Simulation summary

methyl-functionalized amorphous SiO2 (model of SiOCH) with 2.8 Si-CH3/nm² and 1.4 OH/nm², 2,2,6,6-tetramethyl-3,5-heptanedione (enol) adsorbed, 1.45 nm² supercell by transition-state theory on optB88-vdW//r²SCAN+rVV10 (remark: not checked against measurements; one patch of a glass that a learned potential made; the slab may have a lower form) => Arrhenius activation energy for molecular desorption (250 °C) 1.25 eV, decadic logarithm of the molecular desorption rate constant in s⁻¹ at 150 °C 4.0, decadic logarithm of the molecular desorption rate constant in s⁻¹ at 250 °C 6.8, decadic logarithm of the molecular desorption rate constant in s⁻¹ at 350 °C 8.7, decadic logarithm of the molecular desorption rate constant in s⁻¹ at 450 °C 10.1
W(110) (clean surface), (cyclopentadienyl)tris(dimethylamido)hafnium adsorbed on a full inhibitor layer of 1,2,4-triazole (bound by triazole → C2H3N3*; 2.7 per nm²), 1.48 nm² supercell by transition-state theory on optB88-vdW//r²SCAN+rVV10 (remark: not checked against measurements; with estimated vibrations) => Arrhenius activation energy for molecular desorption (250 °C) 1.26 eV, decadic logarithm of the molecular desorption rate constant in s⁻¹ at 150 °C 4.1, decadic logarithm of the molecular desorption rate constant in s⁻¹ at 250 °C 7.0, decadic logarithm of the molecular desorption rate constant in s⁻¹ at 350 °C 8.9
non-crystalline HfO2 with 6.7 surface OH groups per square nanometer, HfCl4 adsorbed on a full inhibitor layer of ethanethiol (bound by EtSH + OH* → C2H5S* + H2O; 3.3 per nm²), less one molecule per cell,, 1.19 nm² supercell by transition-state theory on optB88-vdW//r²SCAN+rVV10 (remark: not checked against measurements; one patch of a glass that a learned potential made; with estimated vibrations) => Arrhenius activation energy for molecular desorption (250 °C) 1.95 eV, decadic logarithm of the molecular desorption rate constant in s⁻¹ at 150 °C -5.1, decadic logarithm of the molecular desorption rate constant in s⁻¹ at 250 °C -0.6, decadic logarithm of the molecular desorption rate constant in s⁻¹ at 350 °C 2.4
amorphous Al2O3 with 7.2 OH per nm², MoO2Cl2 adsorbed on a full inhibitor layer of iodoethane (bound by EtI + H* → C2H5* + HI; 4.5 per nm²), 1.11 nm² cell by transition-state theory on HSE06-D3(BJ)//r²SCAN+rVV10 (remark: not checked against measurements; one patch of a glass that a learned potential made; the slab has a lower form; with estimated vibrations) => Arrhenius activation energy for molecular desorption (400 °C) 1.04 eV, decadic logarithm of the molecular desorption rate constant in s⁻¹ at 250 °C 8.0, decadic logarithm of the molecular desorption rate constant in s⁻¹ at 400 °C 10.3, decadic logarithm of the molecular desorption rate constant in s⁻¹ at 550 °C 11.7
a-Si3N4 with an areal density of 4.3 per nm² for NH2 and 4.3 per nm² for NH, trichloro(propyl)silane adsorbed, 1.16 nm² supercell by transition-state theory on ωB97M-V//r²SCAN+rVV10 (remark: not checked against measurements; one patch of a glass that a learned potential made; the slab has a lower form) => Arrhenius activation energy for molecular desorption (250 °C) 0.64 eV, decadic logarithm of the molecular desorption rate constant in s⁻¹ at 150 °C 9.8, decadic logarithm of the molecular desorption rate constant in s⁻¹ at 250 °C 11.2, decadic logarithm of the molecular desorption rate constant in s⁻¹ at 350 °C 12.2, decadic logarithm of the molecular desorption rate constant in s⁻¹ at 450 °C 12.9
Ru(0001) (clean surface), trimethylaluminium adsorbed on a full inhibitor layer of bis(dimethylamino)dimethylsilane (bound by SiMe2(NMe2)2 → SiC6H17N2* + ½ H2; 1.9 per nm²), 1.57 nm² supercell by transition-state theory on r²SCAN+rVV10 (remark: not checked against measurements; with estimated vibrations) => Arrhenius activation energy for molecular desorption (250 °C) 1.15 eV, log10 of the pre-exponential for desorption of the adsorbed molecule without reaction, in s⁻¹, at 250 °C 18.5, decadic logarithm of the molecular desorption rate constant in s⁻¹ at 150 °C 4.7, decadic logarithm of the molecular desorption rate constant in s⁻¹ at 250 °C 7.4, decadic logarithm of the molecular desorption rate constant in s⁻¹ at 350 °C 9.1
bare Cu(111), bis(ethylcyclopentadienyl)ruthenium adsorbed on a full inhibitor layer of 3-hexyne (bound by hexyne → C6H9* + ½ H2; 2.7 per nm²), less one molecule per cell,, 1.48 nm² cell by transition-state theory on optB88-vdW//r²SCAN+rVV10 (remark: not checked against measurements; with estimated vibrations) => Arrhenius activation energy for molecular desorption (250 °C) 1.08 eV, decadic logarithm of the molecular desorption rate constant in s⁻¹ at 150 °C 5.4, decadic logarithm of the molecular desorption rate constant in s⁻¹ at 250 °C 7.9, decadic logarithm of the molecular desorption rate constant in s⁻¹ at 350 °C 9.5